DFT results

| Formula | Symmetry | Case | Method | Bulk modulus [GPa] | measured |
|---|---|---|---|---|---|
| HfAl | P4/mmm | - | DFT (PBE) | 111 | - |
| PbZrO2Se | P4/mmm | in the BaZrO2Se lattice | MACE-MPA-0 (machine-learned potential) | 90 | - |
| BCT-zinc oxide | - | - | PBEsol+D3 | 141 | ZnO (wurtzite, P63mc): bulk modulus 142.56 GPa (single crystal, 298 K, adiabatic, Hill average, ultrasonic pulse) |
| Y6ScInN8 | C2/m | - | SevenNet-0 (machine-learned potential) | 157 | - |